According to DFT (r2SCAN), YSc2GaO (space group P4/mmm) has an imaginary dielectric function ε2 (interband only) at 0.5 eV of 1.3, an imaginary dielectric function ε2 (interband only) at 0.75 eV of 13, an imaginary dielectric function ε2 (interband only) at 1 eV of 16, an imaginary dielectric function ε2 (interband only) at 1.25 eV of 17, an imaginary dielectric function ε2 (interband only) at 1.5 eV of 25 and an imaginary dielectric function ε2 (interband only) at 2 eV of 24.
According to r²SCAN+rVV10, NpU2Tl3Te6 (space group #12) has a mh* along b of 0.42 m0 and a hole effective mass along a of 0.56 m0.
At the DFT (r2SCAN) level, Ni2MoB4 (space group #71) shows a bulk modulus B0 of 294 GPa.
According to r²SCAN shifted to the HSE06 gap, NaLiZn2H6 (space group C2/c) has a threshold energy for direct absorption of 1 per micrometer of 4.70 eV, a calculated blueshift of the absorption onset from the bandgap of 0.50 eV, a threshold energy for direct absorption of 10 per micrometer of 5.31 eV, an α_dir(589 nm) of 0.00 per μm and a theoretical maximum power conversion efficiency of a 0.5 μm thick solar cell from direct absorption of 0.0 %.